DFT results

With DFT (r2SCAN), we obtain for K₂Ba₅Nb₈O₂₆ (Cm, no. 8) a net magnetic moment μ of 0.00 μ_B/atom.